Cu4TiTe4 (I-42m)
functional: BEEF-vdW
calculated bandgap: 1.0 eV